Simulation summary

## Ba2WN3 (P-1)
r²SCAN results
remark: without LO-TO splitting
highest-frequency Γ mode without LO–TO splitting: 876 1/cm